Computed values

With PBEsol on HSE06 geometries, we obtain for P substituting for C neighboring a C vacancy defect (P_C–Vac_C) in 4H-carborundum (4H polytype, charge 0, spin 1/2, on the hexagonal site of C and the quasi-cubic site of C, about Cs symmetry, nucleus: C with 4 Si at 1.87 to 1.95 Å, 3.58 Å from the atom with the most spin, mean of 2 alike) (remark: this charge is never the stable one) an isotropic ¹³C hyperfine coupling constant of 20.5 MHz, a ¹³C anisotropic hyperfine parameter b (A∥ = a + 2b) of 3.14 MHz and a site spin magnetisation (Voronoi-cell integration) of 0.032 electrons.
Calculations on the divacancy (Vac_C–Vac_C) in carbon (Fd-3m, no. 227) (charge +1, spin 1/2, about Cs symmetry, nucleus: C with 3 C at 1.49 to 1.51 Å, with the most spin, mean of 2 alike) with DD-PBE0 on HSE06 geometries (remark: may be spin-contaminated) yield an isotropic ¹³C hyperfine coupling constant of 135 MHz, a ¹³C anisotropic hyperfine parameter b (A∥ = a + 2b) of 39.0 MHz and a site spin magnetisation (Voronoi-cell integration) of 0.375 electrons.